First-principles data

crystal	symmetry	case	functional	remark	result
ZnLi2F4	I4/mmm, #139	-	PBEsol	without LO-TO splitting	highest zone-center phonon 611 cm⁻¹
CdSr2O3	Imm2, #44	+2.4% biaxial strain in the (001) plane, other dimensions held	AM05	-	calculated band gap 1.42 eV